Simulation summary

Within DFT-r2SCAN, Zn3Sn2SiO9 (C2) is found to have a ΔH_f of -1.80 eV atom⁻¹.

Within PET-OMat-S (machine-learned potential), Sc2SbTe (R3m) is found to have a ΔH_f of -1.01 eV atom⁻¹.